{"formula": "tetragonal Zn15Be16GeSe32", "sg": "I-4, no. 82", "case": "NSP calculation", "xc": "B3LYP", "calculated energy band gap [eV]": 2.6}
{"formula": "tetragonal Fe-Ga compound Fe7Ga", "sg": "I4/mmm, no. 139", "case": "(001) facet", "xc": "RPBE", "DFT-RPBE adsorption energy E_ads of H [eV]": -0.22, "ΔE_ads(CH3) at the RPBE level [eV]": 0.74, "RPBE adsorption energy of H relative to that of CH3 [eV]": -0.96}
{"formula": "hexagonal ordered Zr13.5Ti0.5Te13", "sg": "P-6m2, no. 187", "xc": "DFT (r2SCAN)", "ρ [g/cm3]": 7.39, "decomposition energy (negative if stable) [meV atom⁻¹]": 60, "cohesive energy per atom [eV per atom]": 4.97, "density of states at the Fermi level [per eV per atom]": 0.16}
{"formula": "tetragonal Sc-Cu-Ga compound Sc2CuGa8", "sg": "P4/mmm, no. 123", "case": "(112) facet", "xc": "r²SCAN+rVV10", "workfunction [eV]": 4.3}
{"formula": "tetragonal Nb-Mo-Ru compound Nb3Mo2Ru", "sg": "P4/mmm, no. 123", "case": "(112) facet", "xc": "DFT (r2SCAN)", "surface formation energy [J m-2]": 3.0}
{"formula": "hexagonal bismuth indium oxide BiInO2", "sg": "P63/mmc, no. 194", "xc": "a learned potential, on slabs that it relaxed and DFT didn't", "weighted surface energy ⟨γ⟩ from the Wulff construction (slabs optimised with an ML potential, not with DFT) [J m-2]": 0.95, "area fraction of the dominant facet family in the Wulff shape (MLIP-relaxed slabs, no DFT relaxation) [%]": 46, "flatness of the Wulff polyhedron based on surface slabs relaxed only with a machine-learned force field": 1, "elongation of the Wulff polyhedron based on surface slabs relaxed by a machine-learned force field instead of DFT": 1.11, "Wulff shape sphericity (MLIP-relaxed slabs, no DFT relaxation)": 0.95}
{"formula": "tetragonal Mg8Hg8Cd15ZnSe32", "sg": "P-4, no. 81", "xc": "HSEsol", "net spin moment [Bohr magnetons per atom]": 0.0}
{"formula": "tetragonal Lu2Ni4SiP3", "sg": "P4mm, no. 99", "xc": "DFT (r2SCAN)", "net spin moment [Bohr magnetons per atom]": 0.0}
{"formula": "orthorhombic lead indium oxide PbIn2O5", "sg": "Cmcm, no. 63", "case": "neutral vacant O site (Va_O)", "xc": "DFT (r2SCAN)", "change in total supercell magnetisation on introducing a vacancy [Bohr magnetons]": 0.00}
{"formula": "tetragonal rubidium mercury chloride Rb3Hg2Cl7", "sg": "I4/mmm, no. 139", "xc": "DFT (r2SCAN)", "bulk modulus B [GPa]": 24}
{"formula": "monoclinic sodium silicide NaSi", "sg": "C2/c, no. 15", "xc": "r²SCAN+rVV10", "net spin moment [Bohr magnetons per atom]": 0.0}
{"formula": "orthorhombic Ba2DyCu2CoO7", "sg": "Ima2, no. 46", "xc": "DFT (r2SCAN)", "bulk modulus B [GPa]": 106}
{"formula": "scheelite-type YAsO4", "case": "ion: Cu, by: interstitial, directions: 1", "xc": "a search for hops corrected in HSE06 (with a learned potential, which alone relaxed some or all structures)", "Em (Cu_i, lowest-barrier path, HSE06) [eV]": 1.535}
{"formula": "CrCuAl", "sg": "P4/nmm", "xc": "DFT (r2SCAN)", "ΔEf [eV per atom]": -0.1}
{"formula": "wurtzite-derived Zn3MoN4", "xc": "HSE06 with spin-orbit coupling where it matters, at 300 K", "conduction-band DOS effective mass from HSE06 [m_0]": 3.60}
{"formula": "Co4AlGe3", "sg": "R3", "xc": "DFT (r2SCAN)", "net spin moment [Bohr magnetons per atom]": 0.4}
{"formula": "rhombohedral neodymium bismuth oxide Nd3BiO6", "sg": "R-3, no. 148", "xc": "DFT (r2SCAN)", "ρ [g/cm3]": 7.10, "decomposition energy (negative if stable) [meV atom⁻¹]": 58}
{"formula": "monoclinic Ti6C5H", "sg": "C2/m, no. 12", "xc": "DFT (r2SCAN)", "ΔEf [eV per atom]": -1.0}
{"formula": "monoclinic hafnium zirconium nitride Hf5ZrN3", "sg": "C2/m, no. 12", "case": "(10-1) facet", "xc": "DFT (r2SCAN)", "surface formation energy [J m-2]": 2.3}
{"formula": "Mn3Co4Sn", "sg": "I4/mmm", "xc": "DFT (r2SCAN)", "mean atomic volume [Å³/atom]": 12}
{"formula": "tetragonal silver zinc gallium telluride AgZnGaTe3", "sg": "I-42d, no. 122", "xc": "the study of doping limits (r²SCAN+rVV10, against HSE06's band edges)", "lowest Fermi level attainable by p-type doping, referenced to the VBM [eV]": 0.13, "n-type Fermi-level limit below EC [eV]": 0.62}
{"formula": "cubic zinc beryllium selenide ZnBe3Se4", "sg": "P-43m, no. 215", "xc": "r²SCAN+rVV10", "mean atomic volume [Å³/atom]": 18}
{"formula": "monoclinic Ba2GaGeP", "sg": "P21/m, no. 11", "case": "(10-1) facet", "xc": "DFT (r2SCAN)", "surface formation energy [J m-2]": 0.5}
{"formula": "tetragonal Ag16GaB15Se32", "sg": "I-4, no. 82", "xc": "r²SCANh", "calculated energy band gap [eV]": 2.6}